Simulation summary

biaxially strained (+1.5%) clean Si(001)-(2×1), neutral Te atom on Si's site, 2.44 nm² slab cell; r2SCAN+rVV10 (remark: its electronic state is in doubt); mean length of the Te atom's bonds to the host (in the third atomic layer (between the dimer rows)): 2.69 Å; mean length of the Te atom's bonds to the host (in the third atomic layer (under a dimer row)): 2.61 Å; mean length of the Te atom's bonds to the host (in the fourth atomic layer (between the dimer rows)): 2.68 Å